DFT results

formula; symmetry; system; functional; ΔE_sub [eV]
NbVSb4; Cm; Hf replacing Nb, site fraction 1/6; HSE06; -0.1